{"formula": "BaSrAuAs", "sg": "F-43m", "xc": "r2SCAN+rVV10", "ΔEf [eV/atom]": -1.10}
{"formula": "HfTi2Nb4Mo", "sg": "No. 12", "xc": "r²SCAN", "net spin moment [μB per atom]": 0.00}
{"formula": "FeScI", "sg": "F-43m", "case": "no spin", "xc": "r²SCAN", "compression modulus [GPa]": 116}
{"formula": "AgAlSi2As4", "sg": "No. 82", "xc": "r²SCAN", "ΔEf [eV/atom]": -0.18}